formula, system, theory, remark, adsorption energy before reaction (negative if bound) [eV], reaction energy (from the separated reactants to the separated products) [eV], "reaction energy (from the separated reactants to the adsorbed products, before desorption) [eV]", desorption energy of the gaseous product [eV]
"Ge(100)-(2×1), with one OH and one H on each dimer, and every OH on the same side of the row", "reaction O-H* + Ti(NMe2)4 → O-Ti(NMe2)3* + HNMe2 (first ligand exchange), 1.28 nm² cell", HSE06-D3(BJ)//r2SCAN+rVV10, not checked against measurements, -1.00, -1.52, -1.51, -0.01